compound  case  theory  remark  result
AlP (F-43m) at a substitutional Ge doping level of 3.8×10²⁰ cm⁻³ (P-site dopant fraction x = 1.56%)  neutral dopants in a periodic supercell, lattice constants fixed at the undoped r2SCAN values, 3m site symmetry, without SOC  LAK on r2SCAN geometries  not checked against measurements; another form is close in energy, and other methods may prefer it  ΔE_CBM (doped minus undoped, host cores aligned) 0.009 eV; spectral weight PKm(k) of the conduction band edge state 100 %; Ge-projected weight of the conduction-band edge 0.6 %; difference in conduction band edge energy between spin channels (minority minus majority) 0.004 eV
Ge (Fd-3m) with Mn on 1.56% of the Ge sites (6.8×10²⁰ cm⁻³)  periodic array of neutral dopants, at the undoped r2SCAN lattice, no spin-orbit coupling, conduction band edge taken at L  LAK on r2SCAN geometries  not checked against measurements; its carriers are neither clearly free nor bound  ΔE_CBM (doped minus undoped, host cores aligned) 0.077 eV; spectral weight PKm(k) of the conduction band edge state 90 %; Mn-projected weight of the conduction-band edge 0.6 %; difference in conduction band edge energy between spin channels (minority minus majority) -0.028 eV
SiGe (F-43m) at a substitutional Mn doping level of 3.7×10²⁰ cm⁻³ (Ge-site dopant fraction x = 1.56%)  ordered alloy phase, periodic dopants in the neutral charge state, undoped r2SCAN lattice vectors, spin-orbit effects omitted  LAK on r2SCAN geometries  not checked against measurements; its carriers are neither clearly free nor bound  ΔE_CBM (doped minus undoped, host cores aligned) 0.005 eV; spectral weight PKm(k) of the conduction band edge state 87 %; Mn-projected weight of the conduction-band edge 12 %; difference in conduction band edge energy between spin channels (minority minus majority) -0.085 eV
2H-MoTe2 (P63/mmc) with N on 2.08% of the Te sites (5.4×10²⁰ cm⁻³)  bulk layered crystal, periodic array of neutral dopants, at the undoped r2SCAN+rVV10 lattice, no spin-orbit coupling  LAK on r2SCAN+rVV10 geometries  not checked against measurements; its carriers are neither clearly free nor bound  ΔE_CBM (doped minus undoped, host cores aligned) 0.066 eV; spectral weight PKm(k) of the conduction band edge state 85 %; N-projected weight of the conduction-band edge 0.1 %; difference in conduction band edge energy between spin channels (minority minus majority) 0.032 eV